Calculated properties

crystal & system & method & remark & binding energy E_b of the zinc 2p3/2 level with respect to the vacuum level of the surface without adsorbates (calibrated to one measured line) [eV] \\
\hline
hydroxylated wurtzite ZnO(0001), with 5.6 bridging OH per nm² & surface Zn atom (bonded to 4 O; 1.3 Å below the adsorbate-free surface's top heavy atom; one of 3 alike) beside reacted GaMe3 (split into C2H6Ga (on O) and CH3 (on Zn)), coverage 0.92 per nm² & PBEsol ΔSCF on r²SCAN+rVV10 geometries & its lab check passed, but had no case like this; the slab has an unscreened polarization field; the slab's own field lowers the top's lines by roughly 0.2 eV against the substrate's; its calibration, in a metal, may not carry over; other products may be lower & 1024.65 \\
bare amorphous InGaZnO4 & surface Zn atom (bonded to 3 O, and to C of the adsorbate; 1.0 Å below the adsorbate-free surface's top heavy atom) beside intact adsorbed AlEt3, coverage 0.86 per nm² & PBEsol ΔSCF on r²SCAN+rVV10 geometries & its lab check passed, but had no case like this; one small patch, and a learned potential made the glass; its calibration, in a metal, may not carry over; at best metastable, as a reacted form is lower & 1027.67 \\